Within PET-OMat-S (machine-learned potential), Ag2ZnGeTe4 (I-4) is found to have an atomic volume of 31.5 Å³/atom.